We ran LAK on r²SCAN geometries on an In atom (bonded to 5 O at 2.04 to 2.60 Å) in InGaZnO4 with an amorphous structure (pristine, quenched model 7) (remark: such values missed their lab check, which had only other elements; a learned potential made the glass) and found that its ¹¹⁵In quadrupole coupling C_Q (eQV_zz/h) is -287 MHz.